Calculated properties

- gas-phase protolysis Ni(CH2CHCH2)Cp + H2O2 → Ni(OOH)Cp + CH3CHCH2: PW6B95-D3(BJ)//ωB97X-D3(BJ) (remark: the same calculation in ωB97M-V missed its lab check on activation energies) activation enthalpy at 298 K relative to the separated reactants on the triplet surface 62.6 kJ/mol
- reaction of In(CH₃O)(CH₃)₂ with CH₃OH to form In(CH₃O)₂(CH₃) and CH₄ in the gas phase: PW6B95-D3(BJ)//ωB97X-D3(BJ) (remark: the same calculation in ωB97M-V missed its lab check on activation energies) ΔH‡(298 K) relative to separated reactants on the singlet surface 54.8 kJ/mol
- reaction of Rh(CH₃O)F₅ with CH₃OH to form Rh(CH₃O)₂F₄ and HF in the gas phase: r²SCAN-D4//ωB97X-D3(BJ) (remark: the same calculation in ωB97M-V missed its lab check on activation energies; spin-contaminated; a ground state's spin is unsure) enthalpy of the doublet transition state relative to the separated reactants at 298 K 59.8 kJ/mol
- reaction of SiH(CH₃)₃ with PH₃ to form CH₃SiH(CH₃)PH₂ and CH₄ in the gas phase: PW6B95-D3(BJ)//ωB97X-D3(BJ) (remark: the same calculation in ωB97M-V missed its lab check on activation energies) ΔH‡(298 K) relative to separated reactants on the singlet surface 268.5 kJ/mol
- ligand-exchange pathway from SiH₃OCH₃ + BH₃ to SiH₄ + BH₂OCH₃ in the gas phase: ωB97M-V//ωB97X-D3(BJ) (remark: not checked against measurements) ΔH‡(298 K) relative to separated reactants on the singlet surface -7.3 kJ/mol
- gas-phase protolysis of the aluminum complex Al(CH₃CH(CH₃)O)(CH₃)₂ by PH₃ to give Al(CH₃)₂(PH₂) + CH₃CH(CH₃)OH: CCSD(T)//ωB97X-D3(BJ) (remark: the same calculation in ωB97M-V missed its lab check on activation energies; the saddle lies below the separated products) ΔH‡(298 K) relative to separated reactants on the singlet surface 74.1 kJ/mol
- gas-phase abstraction from SiH₂I₂ by SiCl₃ to form SiH₂I and SiCl₃I: PW6B95-D3(BJ)//ωB97X-D3(BJ) (remark: the same calculation in ωB97M-V missed its lab check on activation energies) enthalpy of the doublet transition state relative to the separated reactants at 298 K 4.4 kJ/mol
- gas-phase oxidative addition Mo(EtCp)2 + Si2H6 → Mo(EtCp)2(SiH3)2: ωB97M-V//ωB97X-D3(BJ) (remark: this method missed its lab check on activation energies) activation enthalpy at 298 K relative to the separated reactants on the triplet surface 42.6 kJ/mol
- gas-phase protolytic release of cyclopentadiene from CpRh(butadiene) by HCl, leaving Rh(CH₂CHCHCH₂)Cl: PBE0-D3(BJ)//ωB97X-D3(BJ) (remark: the same calculation in ωB97M-V missed its lab check on activation energies; the saddle lies below the separated products; part of the path wasn't followed, so the barrier may be higher) ΔH‡(298 K) relative to separated reactants on the singlet surface 88.2 kJ/mol
- gas-phase abstraction from SiCl(CH₃)₃ by GeH₃ to form Si(CH₃)₃ and GeH₃Cl: CCSD(T)//ωB97X-D3(BJ) (remark: the same calculation in ωB97M-V missed its lab check on activation energies; its basis overbinds saddles with such heavy atoms, so the barrier is probably too low) enthalpy of the doublet transition state relative to the separated reactants at 298 K 119.2 kJ/mol
- gas-phase OA reaction Rh(hfac)(CO)₂ + CH₃OH ⟶ RhH(CH₃O)(hfac)(CO)₂, hfac: hexafluoroacetylacetonate: ωB97M-V//ωB97X-D3(BJ) (remark: this method missed its lab check on activation energies) ΔH‡(298 K) relative to separated reactants on the singlet surface 173.4 kJ/mol
- the gas-phase silylation Al(CH3)3 + Si2Cl6 → Al(SiCl3)(CH3)2 + SiCl3CH3: PW6B95-D3(BJ)//ωB97X-D3(BJ) (remark: not checked against measurements) ΔH‡(298 K) relative to separated reactants on the singlet surface 73.6 kJ/mol
- the gas-phase protolysis WOF4 + (CH3)3CNH2 → WO((CH3)3CNH)F3 + HF: ωB97M-V//ωB97X-D3(BJ) (remark: this method missed its lab check on activation energies; the saddle lies below the separated products) ΔH‡(298 K) relative to separated reactants on the singlet surface 21.4 kJ/mol
- the gas-phase silylation WH2Cp2 + Si2Cl6 → WH(SiCl3)Cp2 + SiHCl3: ωB97M-V//ωB97X-D3(BJ) (remark: not checked against measurements; part of the path wasn't followed, so the barrier may be higher) ΔH‡(298 K) relative to separated reactants on the singlet surface 73.1 kJ/mol
- reaction of SiCl(CH₃)₃ with PH₃ to form CH₃SiCl(CH₃)PH₂ and CH₄ in the gas phase: PW6B95-D3(BJ)//ωB97X-D3(BJ) (remark: the same calculation in ωB97M-V missed its lab check on activation energies) ΔH‡(298 K) relative to separated reactants on the singlet surface 262.2 kJ/mol
- the gas-phase addition WOF4 + Si2H6 → W(SiH3O)(SiH3)F4: ωB97M-V//ωB97X-D3(BJ) (ωB97X-V for some structures) (remark: not checked against measurements) ΔH‡(298 K) relative to separated reactants on the singlet surface 157.5 kJ/mol
- reaction of Al(CH₃)ClF with HF to form AlClF₂ and CH₄ in the gas phase: ωB97M-V//ωB97X-D3(BJ) (remark: this method missed its lab check on activation energies) ΔH‡(298 K) relative to separated reactants on the singlet surface -21.5 kJ/mol
- reaction of PtCl₂(CO)₂ with HBr to form PtBrCl(CO)₂ and HCl in the gas phase: r²SCAN-D4//ωB97X-D3(BJ) (remark: the same calculation in ωB97M-V missed its lab check on activation energies) ΔH‡(298 K) relative to separated reactants on the singlet surface 39.0 kJ/mol
- gas-phase silylation Ni(CH2CHCH2)Cp + SiHCl3 → Ni(SiCl3)Cp + CH3CHCH2: r²SCAN-D4//ωB97X-D3(BJ) (remark: not checked against measurements) activation enthalpy at 298 K relative to the separated reactants on the triplet surface 78.1 kJ/mol
- reaction of SiH₃N(CH₃)₂ with (CH₃)₃CNH₂ to form SiH₃NHC(CH₃)₃ and HN(CH₃)₂ in the gas phase: PBE0-D3(BJ)//ωB97X-D3(BJ) (remark: the same calculation in ωB97M-V missed its lab check on activation energies) ΔH‡(298 K) relative to separated reactants on the singlet surface 89.6 kJ/mol
- abstraction reaction Pt(CH₃)₂(CO)₂ + O → Pt(CH₂)(CH₃)(CO)₂ + OH in the gas phase: ωB97M-V//ωB97X-D3(BJ) (remark: this method missed its lab check on activation energies) activation enthalpy at 298 K relative to the separated reactants on the triplet surface 5.0 kJ/mol
- the gas-phase protolysis MnCp2 + PH3 → Mn(PH2)Cp + CpH: ωB97M-V//ωB97X-D3(BJ) (remark: this method missed its lab check on activation energies; a ground state's spin is unsure) activation enthalpy at 298 K (from separated reactants, sextet path) 102.2 kJ/mol
- gas-phase abstraction from GeCl₄ by GeH₃ to form GeCl₃ and GeH₃Cl: r²SCAN-D4//ωB97X-D3(BJ) (remark: the same calculation in ωB97M-V missed its lab check on activation energies) enthalpy of the doublet transition state relative to the separated reactants at 298 K 7.3 kJ/mol
- gas-phase protolytic ligand exchange between TaI₅ and CH₃CH(CH₃)OH forming Ta(CH₃CH(CH₃)O)I4 and HI: ωB97M-V//ωB97X-D3(BJ) (remark: this method missed its lab check on activation energies) ΔH‡(298 K) relative to separated reactants on the singlet surface -18.5 kJ/mol
- the gas-phase protolysis WO2Cl2 + H2O2 → WO2(OOH)Cl + HCl: PW6B95-D3(BJ)//ωB97X-D3(BJ) (remark: the same calculation in ωB97M-V missed its lab check on activation energies) ΔH‡(298 K) relative to separated reactants on the singlet surface 40.2 kJ/mol
- gas-phase abstraction Ti(N(CH3)2)2Cl2 + SiCl3 → Ti(N(CH3)2)2Cl + SiCl4: PBE0-D3(BJ)//ωB97X-D3(BJ) (remark: the same calculation in ωB97M-V missed its lab check on activation energies) enthalpy of the doublet transition state relative to the separated reactants at 298 K -8.0 kJ/mol
- gas-phase abstraction Rh(MeCp)(chd) + O → Rh(cyclo[C(CH2)CHCHCHCH])(chd) + OH, chd: 1,3-cyclohexadiene: PW6B95-D3(BJ)//ωB97X-D3(BJ) (remark: the same calculation in ωB97M-V missed its lab check on activation energies; the saddle lies below the separated products; a far lower saddle may exist) activation enthalpy at 298 K relative to the separated reactants on the triplet surface -92.3 kJ/mol
- reaction of W(NH₂)₂F₄ with NH₃ to form W(NH₂)₃F₃ and HF in the gas phase: CCSD(T)//ωB97X-D3(BJ) (remark: the same calculation in ωB97M-V missed its lab check on activation energies; its basis overbinds saddles with such heavy atoms, so the barrier is probably too low) ΔH‡(298 K) relative to separated reactants on the singlet surface 64.4 kJ/mol
- reaction of HfCl₃F with HCl to form HfCl₄ and HF in the gas phase: ωB97M-V//ωB97X-D3(BJ) (remark: this method missed its lab check on activation energies; the saddle lies below the separated products) ΔH‡(298 K) relative to separated reactants on the singlet surface 21.8 kJ/mol
- the gas-phase protolysis Rh(MeCp)(chd) + HBr → Rh(chd)Br + MeCpH, MeCpH: 1-methylcyclopentadiene, chd: 1,3-cyclohexadiene: r²SCAN-D4//ωB97X-D3(BJ) (remark: the same calculation in ωB97M-V missed its lab check on activation energies; the saddle lies below the separated products; a lower saddle may exist) ΔH‡(298 K) relative to separated reactants on the singlet surface 41.0 kJ/mol
- insertion channel of the gas-phase SiF₂ + SiCl(CH₃)₃ reaction leading to CH₃SiCl(CH₃)SiF₂CH₃: r²SCAN-D4//ωB97X-D3(BJ) (remark: the same calculation in ωB97M-V missed its lab check on activation energies) ΔH‡(298 K) relative to separated reactants on the singlet surface 118.0 kJ/mol
- reaction of SiH₃N(CH₃)₂ with HBr to form SiH₂BrN(CH₃)₂ and H₂ in the gas phase: PW6B95-D3(BJ)//ωB97X-D3(BJ) (remark: the same calculation in ωB97M-V missed its lab check on activation energies) ΔH‡(298 K) relative to separated reactants on the singlet surface 92.9 kJ/mol